With GW (G₀W₀@PBE), we obtain for silica (space group Fd-3m) (uniaxial strain ∥ [111]: +2.4%) a calculated band gap Eg of 8.34 eV. Measurements on unstrained SiO2 (amorphous, fused silica) find a band gap of 9.0 eV (298 K).
With GW (G₀W₀@LDA), we obtain for Br3 I1 Sr2 (space group P-6m2) ((10-10) plane strained biaxially by +2.25%) a calculated band gap Eg of 5.07 eV.